Computed values

| Formula | Space group | Method | Remark | Net moment [μB per atom] |
|---|---|---|---|---|
| tetragonal lithium tellurate | P4₁22, No. 91 | DFT-r2SCAN | - | 0.00 |
| orthorhombic Re₂MnB₃ | Cmcm, No. 63 | DFT-PBE | - | 0.00 |
| FeVO4 | I41md | DFT-r2SCAN | - | 0.00 |
| tetragonal Li₂PmZn₄ | I4/mmm, No. 139 | DFT-r2SCAN | 4f moments left out | 0.00 |